Calculated properties

Ge$_{3}$SeTe$_{2}$ (space group Pmmn), uniaxial strain ∥ [100]: -2.4% / GGA-PBEsol / energy relative to the unstrained cell: 4.072 meV/atom / uniaxial stress, positive in tension: -2.142 GPa
YAlGeO$_{5}$ (space group Pbam), +1.5% biaxial strain parallel to (010) / PET-OMat-S (machine-learned potential) / energy relative to the unstrained cell: 4.639 meV/atom / mean in-plane stress, positive in tension: 4.403 GPa
alpha-WO$_{3}$ (space group P4/nmm), shear strain of +0.75% between the [001] and [100] directions / optB86b-vdW / energy relative to the unstrained cell: 0.154 meV/atom / shear stress: 0.442 GPa
FeCo$_{4}$Cu$_{3}$ (space group Pmmm), +1% biaxial strain parallel to (100) / EAM (force field) / energy relative to the unstrained cell: 0.807 meV/atom / mean in-plane stress, positive in tension: 1.050 GPa
Sr$_{2}$ZrPt$_{3}$Sb$_{4}$ (space group P$\bar{4}$m2), -2.4% biaxial strain parallel to (001) / LDA+SOC (remark: doubtful) / energy relative to the unstrained cell: 8.344 meV/atom
HfTi$_{2}$Zn$_{2}$Al$_{2}$ (space group C2/m), (001) biaxial strain, ε$_{∥}$ = +2.25%, ε$_{⊥}$ = 0 / r²SCAN / energy relative to the unstrained cell: 13.38 meV/atom / mean in-plane stress, positive in tension: 5.599 GPa
VFeCoGa (space group F$\bar{4}$3m), uniaxial strain ∥ [001]: +0.8% / SevenNet-l3i5 (machine-learned potential) / energy relative to the unstrained cell: 0.099 meV/atom / uniaxial stress, positive in tension: 0.339 GPa
Sc4As2SbSe (space group P2/m), +2.4% biaxial strain in the (001) plane / PET-OMat-S (machine-learned potential) / energy relative to the unstrained cell: 9.605 meV/atom / mean in-plane stress, positive in tension: 2.908 GPa